Computed values

Sc2BC2 (I4/mmm) | r²SCAN | formation energy: -0.70 eV atom⁻¹
Cs$_{2}$KTbF$_{6}$ (#225) | GGA-PBE | formation energy: -3.33 eV atom⁻¹
Ni$_{7}$Ti$_{2}$O$_{11}$ (#12) | r²SCAN | formation energy: -1.78 eV atom⁻¹
BiCmBr$_{6}$ (#38) | r²SCAN+rVV10 | formation energy: -1.43 eV atom⁻¹